DFT results

We ran HSE06 hybrid DFT on O-site N neighboring Hf-site Sn in monoclinic hafnium(IV) oxide (energetically preferred configuration in each charge state) (remark: the supercell may bias an open shell's anisotropy; not checked against measurements) and found that its dΔE_f/dε for (001) in-plane biaxial strain (positive in tension), q = +2, ε$_{F}$ = 0 at the VBM is 3 meV/% and its dE_f/dε (uniaxial stress ∥ [100], tensile ε > 0, q = +2, E$_{F}$ = E$_{VBM}$) is 28 meV/%.